formula  symmetry  system  method  remark  result
otherwise adsorbate-free Ge(001)-(2×1)  -  reaction GaCH3* → Ga* + CH3* (decomposition of an adsorbed fragment; the group's CH3 moves to a surface Ge atom that is three or more bonds from its site) bridging neighbouring atoms of two dimers in one row (Ge and Ge), cell cross-section 2.56 nm² parallel to the surface  rev-vdW-DF2//r²SCAN+rVV10  not checked against measurements  net energy change on reaction, ΔE -0.39 eV; ΔEr to the product at the lowest-energy site found -0.75 eV
NbSi2  #180  Mg diffusing by the vacancy mechanism, substitutional on the Si site, paired with V_Si  DFT-r2SCAN  -  q_Bader(Mg) at the transition state 1.55 e; Mg magnetic moment at the saddle point 0 μB; relaxation volume ΔV_rel at the transition state 6.7 Å³; closest Mg-Si contact in the saddle-point configuration 2.58 Å; closest Mg-Nb contact in the saddle-point configuration 2.72 Å